Simulation summary

## V₂Ca₃O₇ in P2₁
r²SCAN+U results
mass density: 4.01 g/cm^3

## AlSr₂O₃F in P4/nmm
r²SCAN results
mass density: 4.88 g/cm^3
formation energy ΔEcp relative to the most competing phases: 17 meV atom⁻¹
cohesive energy (E_coh): 5.80 eV atom⁻¹

## Bi₂NiZr₆ in P6̄2m
r²SCAN results
mass density: 8.53 g/cm^3
formation energy ΔEcp relative to the most competing phases: -55 meV atom⁻¹
cohesive energy (E_coh): 5.26 eV atom⁻¹
D(EF): 0.72 per eV per atom

## Ga₂ZnSiP₄ in I4̄2m
r²SCAN results
mass density: 3.78 g/cm^3
formation energy ΔEcp relative to the most competing phases: 1 meV atom⁻¹
cohesive energy (E_coh): 3.63 eV atom⁻¹

## Sc₂O₂Se in P6₃/mmc
r²SCAN results
mass density: 4.66 g/cm^3
formation energy ΔEcp relative to the most competing phases: 0 meV atom⁻¹
cohesive energy (E_coh): 6.48 eV atom⁻¹

## orthorhombic RhGe
r²SCAN results
mass density: 9.64 g/cm^3
formation energy ΔEcp relative to the most competing phases: -59 meV atom⁻¹
cohesive energy (E_coh): 5.21 eV atom⁻¹
D(EF): 0.46 per eV per atom
expt.: density 9.7 g/cm³ (orthorhombic)

## Sr2Nb5O9 in P4/mmm
PBEsol results
mass density: 6.37 g/cm^3
formation energy ΔEcp relative to the most competing phases: 41 meV atom⁻¹
D(EF): 0.17 per eV per atom

## YNaCl₄ in P1̄
r²SCAN+rVV10 results
mass density: 2.88 g/cm^3
formation energy ΔEcp relative to the most competing phases: -1 meV atom⁻¹
cohesive energy (E_coh): 4.31 eV atom⁻¹

## Ag₂GeO₃ in P2₁2₁2₁
r²SCAN+rVV10 results
mass density: 6.62 g/cm^3
formation energy ΔEcp relative to the most competing phases: 30 meV atom⁻¹
cohesive energy (E_coh): 4.16 eV atom⁻¹

## ZnMgTeSe in R3m
r²SCAN+rVV10 results
mass density: 4.51 g/cm^3
formation energy ΔEcp relative to the most competing phases: 38 meV atom⁻¹
cohesive energy (E_coh): 3.14 eV atom⁻¹

## TaTi₃C₄ in Pm3̄m
r²SCAN results
mass density: 7.43 g/cm^3
formation energy ΔEcp relative to the most competing phases: 0 meV atom⁻¹
cohesive energy (E_coh): 7.52 eV atom⁻¹
D(EF): 0.21 per eV per atom

## NbAg₃Te₄ in P4̄3m
r²SCAN+rVV10 results
mass density: 6.05 g/cm^3
formation energy ΔEcp relative to the most competing phases: 9 meV atom⁻¹
cohesive energy (E_coh): 3.54 eV atom⁻¹

## Mg2TeSe in R3m
r²SCAN results
mass density: 3.54 g/cm^3
formation energy ΔEcp relative to the most competing phases: 30 meV atom⁻¹
cohesive energy (E_coh): 3.29 eV atom⁻¹

## 4H-RuBaO₃
r²SCAN results
mass density: 6.97 g/cm^3
formation energy ΔEcp relative to the most competing phases: -29 meV atom⁻¹
cohesive energy (E_coh): 5.42 eV atom⁻¹
D(EF): 0.33 per eV per atom

## SrCaO₄ in C2/m
r²SCAN results
mass density: 4.10 g/cm^3
formation energy ΔEcp relative to the most competing phases: 48 meV atom⁻¹
cohesive energy (E_coh): 4.60 eV atom⁻¹

## AlMg₂AgSe₄ in I4̄2m
r²SCAN results
mass density: 4.07 g/cm^3
formation energy ΔEcp relative to the most competing phases: -1 meV atom⁻¹
cohesive energy (E_coh): 3.61 eV atom⁻¹

## Cr₂Ag₂O₇ in P1̄
r²SCAN results
mass density: 4.91 g/cm^3
formation energy ΔEcp relative to the most competing phases: -18 meV atom⁻¹
cohesive energy (E_coh): 4.33 eV atom⁻¹
expt.: density 4.77 g/cm³

## Zr₃N in R3̄c
r²SCAN results
mass density: 6.55 g/cm^3
formation energy ΔEcp relative to the most competing phases: 13 meV atom⁻¹
cohesive energy (E_coh): 6.49 eV atom⁻¹
D(EF): 0.78 per eV per atom

## SnNa₂Se₃ in P2₁/c
r²SCAN+rVV10 results
mass density: 4.07 g/cm^3
formation energy ΔEcp relative to the most competing phases: 28 meV atom⁻¹
cohesive energy (E_coh): 3.23 eV atom⁻¹
expt.: SnNa2Se3 (orthorhombic): density 3.86 g/cm³ (single crystal, calculated from X-ray cell)

## Al₃RhSc₃Si₂ in P6̄2m
r²SCAN results
mass density: 4.08 g/cm^3
formation energy ΔEcp relative to the most competing phases: -45 meV atom⁻¹
cohesive energy (E_coh): 5.08 eV atom⁻¹
D(EF): 0.31 per eV per atom

## Ag₂GeS₃ in Cmc2₁
r²SCAN+rVV10 results
mass density: 4.85 g/cm^3
formation energy ΔEcp relative to the most competing phases: 13 meV atom⁻¹
cohesive energy (E_coh): 3.55 eV atom⁻¹
expt.: density 4.828 g/cm³ (orthorhombic, calculated from lattice parameters, X-ray)

## Ba5Cr5O14 in P-3m1
r²SCAN+U results
mass density: 5.71 g/cm^3
formation energy ΔEcp relative to the most competing phases: -1 meV atom⁻¹

## Ir₅Fe in Cmmm
r²SCAN+rVV10 results
mass density: 20.41 g/cm^3
formation energy ΔEcp relative to the most competing phases: 5 meV atom⁻¹
cohesive energy (E_coh): 7.21 eV atom⁻¹
D(EF): 0.76 per eV per atom

## antiperovskite Cr3GaN in Pm-3m
PBEsol results
mass density: 7.40 g/cm^3
formation energy ΔEcp relative to the most competing phases: 14 meV atom⁻¹
D(EF): 1.02 per eV per atom

## Rh₂La₃ in R3̄
r²SCAN results
mass density: 7.79 g/cm^3
formation energy ΔEcp relative to the most competing phases: 18 meV atom⁻¹
cohesive energy (E_coh): 5.22 eV atom⁻¹
D(EF): 0.65 per eV per atom

## Bi₂AgNi in P3̄m1
r²SCAN+rVV10 results
mass density: 10.96 g/cm^3
formation energy ΔEcp relative to the most competing phases: 40 meV atom⁻¹
cohesive energy (E_coh): 3.26 eV atom⁻¹
D(EF): 0.36 per eV per atom

## alpha-VNaO₂
r²SCAN results
mass density: 4.27 g/cm^3
formation energy ΔEcp relative to the most competing phases: -45 meV atom⁻¹

## Sc2ZrN3 in Immm
r²SCAN results
mass density: 5.33 g/cm^3
formation energy ΔEcp relative to the most competing phases: -1 meV atom⁻¹
cohesive energy (E_coh): 6.83 eV atom⁻¹
D(EF): 0.19 per eV per atom

## Sc11Ru4 in Fm-3m
r²SCAN results
mass density: 5.03 g/cm^3
formation energy ΔEcp relative to the most competing phases: -6 meV atom⁻¹
cohesive energy (E_coh): 5.04 eV atom⁻¹
D(EF): 0.45 per eV per atom

## Tm3Lu in P63/mmc
r²SCAN results
mass density: 9.33 g/cm^3
D(EF): 0.84 per eV per atom

## ZnHg₂Te₃ in Cc
r²SCAN+rVV10 results
mass density: 7.28 g/cm^3
formation energy ΔEcp relative to the most competing phases: 5 meV atom⁻¹
cohesive energy (E_coh): 2.06 eV atom⁻¹

## Pt₂Li₂H₅ in Imma
r²SCAN results
mass density: 8.62 g/cm^3
formation energy ΔEcp relative to the most competing phases: 56 meV atom⁻¹
cohesive energy (E_coh): 3.28 eV atom⁻¹
D(EF): 0.12 per eV per atom